When La3Pd3Al (Cmcm) is calculated with r²SCAN, the free-carrier plasma frequency is 2.79 eV, the r.m.s. Fermi speed is 2.99 ×10⁵ m/s, the electrical resistivity times electron MFP is 21.1 ×10⁻¹⁶ Ω m², the smallest intraband plasma frequency is 2.10 eV, the Drude plasma energy (maximum over directions) is 3.50 eV and the product of bulk resistivity and mean free path (ρ$_{0λ}$) along the optimal axis is 14.1 ×10⁻¹⁶ Ω m².